Br3Cl3Cs2PbSn (space group Pm)
functional: PBE+D3(BJ)
hole conductivity effective mass (directional harmonic mean): 0.183 m₀